Calculated properties

[SevenNet-l3i5 (machine-learned potential)] fluorite-type NiSi₂, strained +0.75% in shear between [001] and [110]: elastic strain energy = 0.055 meV per atom, σ_shear = 0.174 GPa
[optB88-vdW] Ag₄Au₃In₅ in #8: formation energy from the elements = -0.04 eV per atom